{"compound": "gaseous Mo(CO)4(CNMe)", "system": "name: tetracarbonyl(methyl isocyanide)molybdenum", "method": "G0W0@ωB97X-D3(BJ)//ωB97X-D3(BJ)", "remark": "not checked against measurements", "IE of occupied level 19, numbered from the top with degenerate levels merged [eV]": 34.1}
{"compound": "amorphous Ga-Zn-O with Ga:Zn = 1:2", "system": "Zn atom (bonded to 4 O; 3.77 Å from the defect) (the lower in coupling of 2 such) at an O vacancy with one H 3.8 Å away (charge -1; as H on metal; the missing O was bonded to 2 Ga and 1 Zn; the metals nearest to the vacant site are Zn at 1.7 Å, Ga at 1.8 Å, Zn at 2.1 Å, Zn at 2.4 Å and Zn at 2.8 Å)", "method": "r2SCAN meta-GGA", "remark": "such values missed their lab check; a learned potential made the glass; metals trap two of the electrons, and in HSE06 such forms are almost never as stable as charge +1", "⁶⁷Zn quadrupole coupling C_Q (eQV_zz/h) [MHz]": 14.9, "electric field gradient asymmetry parameter": 0.34}
{"compound": "theta-Al2O3", "space_group": "C2/m", "system": "Ga on Al's site next to a vacancy of O, charge -1, spin 1/2, on the Al site with 4 O at a mean 1.77 Å and the O site with 3 Al at a mean 1.79 Å, about C1 symmetry, nucleus: O with 3 Al at 1.75 to 1.86 Å, 3.37 Å from the atom with the most spin", "method": "HSE06 hybrid DFT", "¹⁷O A-tensor eigenvalue of smallest magnitude [MHz]": -32.3, "¹⁷O A-tensor eigenvalue of intermediate magnitude [MHz]": -32.8, "¹⁷O A-tensor eigenvalue of largest magnitude [MHz]": -39.6, "core spin-polarisation contribution to A_iso(¹⁷O) [MHz]": 0.99}
{"compound": "hexagonal La2O3", "system": "Ga substitutional on La (Ga(La))", "method": "DD-RSH-CAM", "highest stable charge q [e]": 3, "minimum stable charge q_min [e]": -2}
{"compound": "cubic ZnS (F-43m) doped with Al on 3.12% of the Zn sites (8.0×10²⁰ cm⁻³)", "system": "neutral dopants in a periodic supercell, undoped r2SCAN lattice parameters, without SOC", "method": "HSE06 on r²SCAN geometries", "remark": "not checked against measurements; the sampled k-points may miss some valleys", "penetration of the Fermi level into the conduction band of the impurity-free host with as many electrons in a uniform positive background [eV]": 1.058}
{"compound": "bare Si(111), with adatoms and rest atoms (2×2)", "system": "surface Si atom (bonded to 3 Si, and to Al of the adsorbate; 1.1 Å below the adsorbate-free surface's top heavy atom; one of 2 alike) beside reacted AlMe2Cl (split into CH3AlCl (on Si) and CH3 (on Si)), coverage 0.65 per nm²", "method": "r²SCAN+rVV10", "remark": "the real surface's full reconstruction is left out; other products may be lower", "minimum Si–Si bond length [Å]": 2.36, "largest bond length d(Si–Si) [Å]": 2.39, "Si–Al bond length to the adsorbate [Å]": 2.54}
{"compound": "amorphous Ga-Zn-O with Ga:Zn = 5:1", "system": "O atom (bonded to 2 Ga and 1 Zn at 1.79 to 2.20 Å), no defects, quench #3", "method": "r2SCAN meta-GGA", "remark": "such values missed their lab check; a learned potential made the glass", "C_Q(¹⁷O) [MHz]": -5.13, "electric field gradient asymmetry parameter": 0.62}
{"compound": "the reaction SiI2N(CH3)2* → SiIN(CH3)2* + I* on Si-terminated Mo5Si3(110)", "method": "r²SCAN+rVV10//rev-vdW-DF2", "remark": "not checked against measurements", "ΔE_rxn (species adsorbed separately) [eV]": -1.01}
{"compound": "RuAl(110) with 9.0 F per nm² on its terrace", "system": "etch step *RuF3 + *F → RuF4(g) (the Ru is an adatom, and takes F from the terrace), 1.00 nm² surface cell", "method": "rev-vdW-DF2//r²SCAN+rVV10", "remark": "not checked against measurements; includes a rearrangement of the surface; its electronic state is in doubt; other bonds change too; r2SCAN+rVV10's magnetism here may be an artefact; the open-shell product is less sure", "desorption energy of the product molecule [eV]": 4.02}
{"compound": "α-cristobalite SiO2(101) with a single-silanol density of 4.9 nm⁻²", "system": "reaction O-H* + SiMe3(NHSiMe3) + MeNH2 → O-SiMe3* + SiMe3(NH2) + MeNH2 (first ligand exchange), 1.63 nm² supercell", "method": "RPBE//r²SCAN+rVV10", "remark": "not checked against measurements; the by-product is still bonded", "energy of the adsorbed products relative to the separated reactants, prior to desorption [eV]": 0.99, "desorption energy of both products into the gas phase [eV]": -1.52}
{"compound": "monoclinic Ga2O3", "system": "Ca-Mg pair (Ca(Ga)–Mg(Ga)), lowest formation energy configuration for each q", "method": "HSEsol", "remark": "the pair may not be bound; not checked against measurements", "ε(-2/-1) − Ev [eV]": 1.08, "shift per unit pressure of the (-1/-2) defect level measured from the valence band edge, ET − EV [meV/GPa]": -2, "pressure coefficient of the (-1/-2) transition level relative to the conduction band, as depth below the CBM [meV/GPa]": 46}
{"compound": "reaction Ru(PhEt)(chd)* → Ru(chd)* + PhEt* on Ru(10-15) precovered with 5.9 NH per nm²", "system": "1.69 nm² cell, PhEt: ethylbenzene, chd: 1,3-cyclohexadiene", "method": "harmonic transition-state theory on optB88-vdW//rev-vdW-DF2", "remark": "the same calculation in rev-vdW-DF2 missed its lab check on clean surfaces' barriers; a bond is so stretched that an adsorbate may be little more than its pieces; the layer rearranges into a higher form than its reference, and a lower one may exist; an adsorbate's ring lies on the surface, and has nearly left its metal; it may split as it lands; the search may have missed a lower arrangement of the layer; may be too fast, as any rise to the separated fragments isn't counted", "log10 k_fwd (s⁻¹) at 200 °C": 8.9, "log10 k_fwd (s⁻¹) at 300 °C": 9.6, "log10 k_fwd (s⁻¹) at 400 °C": 10.1}